DFT (PBEsol) run on 5-atom Ni cluster on CH3-terminated Si(111), with one CH3 per top-layer Si atom, lowest-energy isomer identified, without surface reaction (remark: the same calculation in r2SCAN+rVV10 missed its lab check; an atom lies within the surface; may include a change of the surface itself; a larger cell may hold a lower, longer shape; the flat form isn't level) finished: cluster binding energy per atom vs. separated adatoms on the surface (positive = bound) = 0.02 eV, E_(N−1) + E_1 − E_N (adsorbed clusters and isolated adatom) = 0.53 eV